Within HISS, TaPd intermetallic (Pmma, orthorhombic) is found to have an average volume per atom of 16.0 Å³ per atom. HfSc2Au intermetallic (P4/mmm, tetragonal) was studied in r2SCAN+SOC, where its E_f equals -0.42 eV atom⁻¹. Within r²SCAN, Pb7S2SeTe4 (R3m, rhombohedral) (remark: without LO-TO splitting) is found to have a maximum zone-center phonon frequency (no LO-TO splitting) of 206 cm⁻¹. Within LDA+SOC, Rb2AgBr3Cl (Amm2) is found to have a DOS within ~0.2 eV of E_F of 0.478 states/eV per atom. Within r2SCAN+D4, MgZnCdO3 (P1) is found to have a conduction-band effective mass of 0.24 m₀. V2FePd5 intermetallic (I4/mmm, tetragonal) (cell parameters taken from Co2FePd5) was studied in PBEsol+SOC, where its DOS within ~0.2 eV of E_F equals 1.042 states/eV per atom, its max. atomic spin moment m_s equals 3.118 μ_B and its largest single-atom μ_orb (magnitude) equals 0.080 μ_B. Within SevenNet-l3i5 (machine-learned potential), ZrRuZnIn intermetallic (F-43m, cubic) (remark: without LO-TO splitting) is found to have a maximum zone-center phonon frequency (no LO-TO splitting) of 157 cm⁻¹. Within SevenNet-l3i5 (machine-learned potential), Hf5Cd (P4/mmm) is found to have an E_f of -0.04 eV atom⁻¹. Ni2AuAl (P4/mmm) was studied in HSE, where its DOS within ~0.2 eV of E_F equals 0.145 states/eV per atom, its G_VRH equals 88.03 GPa, its isotropic Young's modulus in the Voigt–Reuss–Hill (VRH) scheme equals 227.6 GPa, its c11 equals 272.0 GPa, its c12 equals 121.4 GPa and its c13 equals 151.7 GPa. Within r²SCAN, K3Br2Cl (Cmcm, orthorhombic) is found to have a volumetric mass density of 2.509 g/cm^3, an average distance from each atom to its closest neighbor of 3.226 Å, an a of 13.50 Å, a b of 7.776 Å, a c-axis lattice parameter of 7.885 Å and an average distance from the K site to its 6 nearest neighbors of 3.260 Å. Within r²SCAN, AgInGa intermetallic (Ima2, orthorhombic) is found to have an E_f of 0.04 eV atom⁻¹. Within MACE-MPA-0+D3(BJ) (machine-learned potential), zirconium trisulfide (ZrS3) (P2_1/m, monoclinic) (+1.5% uniaxial deformation along [100]) is found to have a lowest optical phonon frequency at Γ (imaginary shown as negative) of 58.15 cm⁻¹.